Crystal	Space group	System	Method	Remark	Work function [eV]
silver antimonide (Ag8Sb)	I4/mmm	(100) surface plane, 4.3 Å film	HSE06	-	3.9
calcium tin phosphide (Ca4SnP)	P4/mmm	(101) surface plane, 12.3 Å film	PBEsol	-	2.1
calcium zinc germanide (Ca2Zn3Ge)	Pmc2_1	(110) surface plane, 11.4 Å film	HISS	-	4.4
HgCu2SiS4(100) surface	I-42m	8.1 Å film	r2SCAN	-	6.1
calcium rhodium indium germanide (Ca3RhIn3Ge2)	-	thin (10-10)-oriented layer, about 13 Å thick (on the ordered crystal's own axes)	HSE06	-	3.2
hafnium vanadium nitride (Hf4VN4)	I4/m	(110) surface plane, 14.6 Å film	PBEsol	-	3.0
intermetallic BaCa3Pd(10-10) surface	P6_3/mmc	21.1 Å film	r2SCAN	-	2.5
MoCoNi2	I4/mmm	(100) surface, 3.5 Å film	r2SCAN	-	4.7
intermetallic MnNi2	-	thin (001)-oriented layer, about 11 Å thick ({100} on the underlying cubic axes)	HSE06	-	4.4
tantalum molybdenum nitride (TaMoN2)	P-6m2	(11-20) surface plane, 4.3 Å film	BEEF-vdW	-	4.1
lithium barium magnesium silicide (Li2BaMg2Si2)	R-3m	(10-10) surface plane, 5.2 Å film	HSE06	doubtful	2.7
Fe4Ni	R-3m	(10-11) surface, 6.3 Å film	LDA	-	4.3
manganese antimonide (Mn3Sb2)	R-3m	(10-11) surface plane, 17.9 Å film	PBEsol	doubtful	4.5
intermetallic Ti3PdAl2	-	thin (100)-oriented layer, about 10 Å thick ({110} on the underlying tetragonal axes), with In for the outermost Al	r2SCAN	doubtful	4.2
RhAsS	Pmn21	(100) surface, 9.1 Å film	PBEsol	-	5.0
barium vanadium nitride (BaVN3)	Cmcm	(100) surface plane, 4.2 Å film	r2SCAN	doubtful: the cells may differ in a second way, such as a distortion that only some of them made, so their differences needn't come from the stated change	2.7
La5Se4S(110) surface	I4/mmm	12.0 Å film	r2SCAN	-	2.3
intermetallic HfTa4Nb5(101) surface	P4/mmm	12.9 Å film	PBEsol	-	3.8
CoPt2Pd	P4/mmm	(110) surface, 7.6 Å film	BEEF-vdW	-	5.4
intermetallic Ti2MoCu(110) surface	P4/mmm	6.7 Å film	r²SCAN+SOC	-	4.4
Rh2BaGeP	-	thin (100)-oriented layer, about 8 Å thick, with Co for the outermost Rh	HSE06	-	3.7
calcium iridium silicide (CaIr4Si2)	P4_2/mnm	(001) surface plane, 5.7 Å film	HSE06	-	4.7
calcium lanthanum germanide (Ca3LaGe2)	Pmc2_1	(110) surface plane, 12.7 Å film	PBEsol	-	3.3
full-Heusler SnRu2Mn(110) surface	-	4.3 Å film	PBEsol	not the ground state	4.6